Simulation summary

With r2SCAN, we obtain for scandium molybdenum oxide (ScMoO4) in I41/a a net moment of 0.0 μB per atom.

Calculations on tantalum molybdenum boride (Ta5MoB4) in Pmmm with PBE yield a net moment of 0.0 μB per atom.

Calculations on Heusler Au2ZrIn in Fm-3m with r2SCAN yield a net moment of 0.0 μB per atom.

Calculations on Ta9B3As5Te2 in P3m1 with r²SCAN+rVV10 yield a net moment of 0.0 μB per atom.

Calculations on rubidium iron fluoride (Rb2FeF6) in I4/mmm with PBE yield a net moment of 0.4 μB per atom.

With r²SCAN+rVV10, we obtain for CaFeO2Br in P4mm a net moment of 0.0 μB per atom.

Calculations on ZnGeAs2 in Pm with rev-vdW-DF2 yield a net moment of 0.0 μB per atom.

Calculations on manganese palladium phosphide (MnPdP) in P-62m with r2SCAN yield a net moment of 0.0 μB per atom.

Calculations on MgB2C2 in P-3m1 with HSE06 yield a net moment of 0.0 μB per atom.

Calculations on β-copper tetraiodomercurate in I-42m with HSEsol yield a net moment of 0.0 μB per atom.

Calculations on Nb2Ir5Pd intermetallic in P4/mmm with r2SCAN yield a net moment of 0.0 μB per atom.

When NdFe4P12 (Im-3) is measured, the saturation moment per atom is 0.101 μB (filled skutterudite, single crystal, 1.4 K, at 5 T, magnetization). With r2SCAN, we obtain for filled skutterudite NdFe4P12 (remark: 4f moments left out) a net moment of 0.0 μB per atom.

With r2SCAN, we obtain for CsNaO in P4/nmm a net moment of 0.0 μB per atom.

With r²SCAN+rVV10, we obtain for LaYS3 (lanthanum yttrium sulfide) in Cmcm a net moment of 0.0 μB per atom.

With r2SCAN, we obtain for HfZrB8 in Amm2 a net moment of 0.0 μB per atom.

With r2SCAN, we obtain for barium lanthanum copper selenide (BaLaCuSe3) in Cmcm a net moment of 0.0 μB per atom.